First-principles data

According to DFT (PBEsol), the (100) PtAl2 surface (No. 140) (t_film = 15.2 Å) has a density of states within about 0.2 eV of the Fermi energy of 0.427 states/eV per atom.